BaThCuZnSi2 (P3m1, No. 156) was studied in DFT (r2SCAN), where its density ρ equals 6.59 g/cm^3, its formation energy with respect to competing phases equals 28 meV/atom, its cohesive energy equals 4.33 eV atom⁻¹ and its total DOS at the Fermi energy equals 0.48 per eV per atom.